First-principles data

At the PBEsol level, cadmium vanadium oxide (CdVO3) (space group P4mm) shows a density of electronic states g(E) within roughly 0.2 eV on either side of the Fermi level of 0.492 states/eV per atom, a Hill-averaged shear modulus GH of 17.49 GPa, a VRH-averaged elastic modulus E of 48.75 GPa, a C11 of 167.1 GPa, a C12 of 99.22 GPa and a C13 of 61.57 GPa.